We ran r²SCAN0 on fluorine on the oxygen site (F_O) (site 3 of 7) in K2Mo2O7 (space group P-1) (1 in every 28 substituted) and found that its calculated widest gap near the Fermi level is 3.795 eV, its calculated gap between filled and empty levels is 3.795 eV, its net spin moment of the cell is 1 μB and its largest spin moment on one atom is 0.514 μB.
When zinc-blende GaBi (space group F-43m) is calculated with PBEsol, the density of states within about 0.4 eV of the Fermi level is 0.118 states/eV per atom.
We ran r²SCAN+rVV10 on a neutral nitrogen interstitial (N_i) in Li2IrSi3 (space group P63/mmc) (36 atoms per supercell) and found that its density of states within about 0.4 eV of the Fermi level is 0.249 states/eV per atom.
We ran LDA on MnGeSe4 (space group P2/m) and found that its density of states within about 0.2 eV of the Fermi level is 0.418 states/eV per atom, its spin polarisation near the Fermi level is -9.22 % and its largest spin moment on one atom is 2.661 μB.